Calculated properties

crystal & symmetry & system & functional & remark & result \\
\hline
Ca2GaSe4 & P21/c & - & r2SCAN & doubtful & hole effective mass (harmonic mean over directions) 4.962 m0 \\
Nb$_{2}$Rh$_{3}$ & I4/mmm & - & r2SCAN & - & DOS within ~0.2 eV of E$_{F}$ 0.747 states/eV per atom \\
TaCo$_{2}$Al$_{5}$ & I4/mmm & - & AM05 & doubtful: it includes the strain energy of another functional's geometry & ΔH$_{f}$ -0.46 eV/atom \\
Ta5VPt2 & P-4m2 & - & r2SCAN & - & DOS within ~0.2 eV of E$_{F}$ 0.873 states/eV per atom; spin polarization around the Fermi energy 18.64 %; largest on-site spin moment 1.233 Bohr magnetons \\
LiTiRhGe & F-43m & - & PBEsol & - & bulk modulus 157 GPa \\
GdCuSi & P4/nmm & - & r2SCAN & - & ΔH$_{f}$ -0.63 eV/atom \\
C$_{6}$H$_{4}$N$_{2}$Se & P2$_{1}$/c & at p = 6 GPa & r2SCAN+D3(BJ) & without LO-TO splitting & ω$_{max}$(Γ) 3263 cm^-1 \\
Nb2Cr3Fe & R-3m & - & optPBE-vdW & doubtful: it includes the strain energy of another functional's geometry & ΔH$_{f}$ -0.03 eV/atom \\